DFT results

crystal  case  functional  remark  quadrupolar coupling C_Q(²H) [MHz]  η<sub>Q</sub>
amorphous InGaZnO<sub>4</sub> generated with a cooling rate of 270 K/ps  H atom (neighbours Ga at 1.57 Å (which has 3 O), In at 2.35 Å (5 O); nearest O at 2.48 and 2.73 Å) at an O vacancy holding two H (charge +2; as one H on metal and a hydroxyl; the missing O was bonded to 2 In and 1 Ga; nearest metals Ga at 1.8 Å, In at 2.4 Å, Zn at 2.9 Å, In at 3.0 Å and In at 3.7 Å)  r²SCAN  such values missed their lab check, which had only other elements; a learned potential made the glass  0.086  0.02